optPBE-vdW run on Pd4InGaAl4 [C2/m] finished: formation energy = -0.61 eV per atom
PBEsol+SOC run on CoPSe (cobalt phosphoselenide) [Pmn2_1] finished: density of states within about 0.2 eV of the Fermi level = 0.113 states/eV per atom